Simulation summary

* trigonal Mg2SrCl6 [#162]: r2SCANh calculated least direct gap 7.02 eV, density 2.55 g/cm³
* monoclinic Hg2BaCs2F4 [#12]: hybrid DFT (HSE06) calculated least direct gap 1.70 eV
* HfZr2Zn [P4/mmm]: DFT (PBEsol) formation energy -0.14 eV per atom
* rhombohedral PaSmN2 [#166]: DFT (PBEsol) mean linear thermal expansion at 300 K in the full quasi-harmonic approximation by PBEsol 6.3 10⁻⁶/K, share of the other modes' expansion at 300 K that stiffening modes cancel, by PBEsol 0.0 %, absolute value of the mean linear thermal expansion at 300 K by PBEsol 6.1 10⁻⁶/K
* monoclinic InCs3F6 [#14]: DFT (r2SCAN) electronic permittivity 2.19, lowest optical vibration at Γ 32 cm⁻¹, highest vibration at Γ, with the longitudinal shift 481 cm⁻¹
* cubic IrNiLi2H6 [#225]: DFT (r2SCAN) net magnetic moment 0.00 μB per atom
* orthorhombic AuRhTh2 [#38]: DFT (r2SCAN) density 12.70 g/cm³, cohesive energy 6.00 eV/atom, states at Fermi level 0.697 per eV per atom
* tetragonal SnScNa [#129]: r2SCAN, averaged at 300 K mean hole mass 1.80 mₑ
* alpha-TiNBr [Pmmn]: an optimally tuned hybrid with spin-orbit coupling calculated band gap 2.29 eV
* trigonal AlSiSe3 [#162]: r2SCAN+D4 exfoliation energy 14.0 meV/Å²
* antifluorite rubidium selenide [#225]: r2SCAN+rVV10 formation energy -1.26 eV per atom
* tetragonal MoTaTe [#129]: vdW-DF3-opt2 net magnetic moment 0.00 μB per atom